Computed values

SOGGA run on LuMg₂As₂ (P-3m1) finished: volume = 21.1 Å³ per atom
DFT (LDA) run on AgPtZn₂ (P4/mmm) (remark: doubtful) finished: mean Fermi velocity = 10.28 10⁵ m/s